First-principles data

## wurtzite GaN (P63mc), Li on Ga's site next to Sn on Ga's site, charge -1, Cs symmetry, local vibrational mode: the 2nd highest of 9, mostly of atoms other than the defect's Li
HSE06 at r²SCAN's lattice results
remark: may lie within the host's longitudinal optical band
harmonic wavenumber: 763 cm⁻¹

## shorted Mo(110)/w-Al0.67Sc0.33N(0001)/W(110) stack, listed bottom/film/top, 8 cation planes thick, ordered alloy with zigzag chains of the rarer cation, bcc Mo and bcc W strained to fit the film, abrupt single-domain model
r²SCAN+rVV10 results
remark: not checked against measurements
lower principal strain of the bottom electrode to fit the film (positive if tensile): -4.3 %
higher principal strain of the bottom electrode to fit the film (positive if tensile): 3.6 %
lower principal strain of the top electrode to fit the film (positive if tensile): -4.7 %
higher principal strain of the top electrode to fit the film (positive if tensile): 3.2 %

## intermediate in the gas-phase ligand-exchange reaction BBr3 + Al(CH3)2Cl → BBr2Cl + Al(CH3)2Br, on the singlet surface, new bonds made with the old ones still present
r²SCAN-D4//ωB97X-D3(BJ) results
remark: not checked against measurements
ΔH_298 with respect to the isolated reactants: -34.4 kJ mol⁻¹

## Al(CH3)2Cl* → Al(CH3)2* + Cl* on Al/Sc-terminated Al3Sc(111) with 2.5 acac per nm², 2.03 nm² cell, acac: acetylacetonate
harmonic transition-state theory on RPBE//rev-vdW-DF2 results
remark: the barrier may be too high, as the path starts above the reactants' lowest state; may be too fast, as any rise to the separated fragments isn't counted
log10 k_f(200 °C) in s⁻¹: 10.1
log10 k_f(300 °C) in s⁻¹: 10.5
log10 k_f(400 °C) in s⁻¹: 10.8
common logarithm of the reaction probability per surface collision from the gas phase at 300 °C, layer blocking not included: -1.0